DFT results

| Formula | Symmetry | experimental value | Method | ΔH$_f$ [eV/atom] |
|---|---|---|---|---|
| Si(SO$_4$)$_2$ | No. 15 | - | r²SCAN+rVV10 | -1.65 |
| Li$_4$SrPt | No. 51 | - | DFT-r2SCAN | -0.30 |
| Mg$_2$Zn$_3$Se$_5$ | No. 5 | - | DFT-HSE06 | -1.08 |
| Dy2ZrN3 | P-3m1 | - | DFT-r2SCAN | -2.00 |
| La$_3$Cu$_4$Ga$_4$ | No. 71 | - | DFT-r2SCAN | -0.48 |
| BaMg$_2$Sb$_2$ | No. 164 | - | r²SCAN+U | -0.97 |
| SrIn$_2$P$_2$ | No. 194 | - | DFT-HSE06 | -0.71 |
| Mg$_2$Cd$_2$TeS$_3$ | No. 5 | - | HSEsol | -1.04 |
| Na3Sr3Zn | Imm2 | - | DFT-r2SCAN | 0.04 |
| AgCd$_2$GaTe$_4$ | No. 8 | - | r²SCAN+rVV10 | -0.37 |
| Y$_2$TeO$_6$ | No. 19 | - | DFT-r2SCAN | -2.79 |
| Mg2SCl2 | P-3m1 | - | DFT-r2SCAN | -1.97 |
| K$_2$Pb$_2$Ti$_2$O$_7$ | No. 147 | - | DFT-r2SCAN | -2.40 |
| KZnAs | No. 194 | - | DFT-r2SCAN | -0.61 |
| Tb$_4$CoAg | No. 216 | - | DFT-r2SCAN | -0.18 |
| CaCdGe | No. 189 | - | rev-vdW-DF2 | -0.55 |
| TaNbC$_2$ | No. 12 | - | DFT-r2SCAN | -0.67 |
| Gd2S3-type Sc$_2$O$_3$ | - | Sc2O3 (Ia-3): formation enthalpy -1910.6 kJ/mol, or -3.9604 eV/atom | DFT-r2SCAN | -3.69 |
| Cs2Cd2S3 | C2/m | - | r²SCAN+rVV10 | -1.10 |
| SrMo$_2$O$_4$(AsO$_4$)$_2$ | No. 14 | - | r²SCAN+rVV10 | -2.01 |
| CuZn$_2$GaS$_4$ | No. 121 | - | r²SCANh | -0.89 |
| Ho3SnN | Pm-3m | - | DFT-PBEsol | -1.17 |
| La$_3$YO$_6$ | No. 148 | - | PBE0 | -3.61 |
| B11 TiAu | P4/nmm | - | DFT-r2SCAN | -0.47 |
| Gd$_2$ZnTiO$_6$ | No. 14 | - | DFT-r2SCAN | -3.24 |
| Y$_3$Ag$_3$Al$_8$ | No. 71 | - | DFT-r2SCAN | -0.41 |
| Pd$_5$Se$_8$ | No. 216 | - | r²SCAN+rVV10 | -0.29 |
| Lu$_3$P$_2$Se | No. 164 | - | DFT-r2SCAN | -1.89 |
| AuI2 | C2/m | - | r²SCAN+rVV10 | -0.02 |
| CdBe4Te5 | I-4m2 | - | r²SCAN+rVV10 | -0.44 |
| CdZn$_4$S$_5$ | No. 82 | - | DFT-r2SCAN | -0.94 |
| Co$_2$CuGe$_2$ | No. 187 | - | OFR2 | 0.06 |